Q: What does r2SCAN+rVV10 give for RbHSeO4 (space group P212121)?
A: The formation enthalpy is -1.23 eV per atom.

Task: estimate the r2SCAN result for ordered Hg₀.₂Cd₀.₈S (space group I-4m2).
Answer: formation enthalpy -0.69 eV per atom